formula & symmetry & method & calculated band gap [eV] \\
\hline
tetragonal Co2NiPtSi2 & P-4m2, no. 115 & HISS & 0.0 \\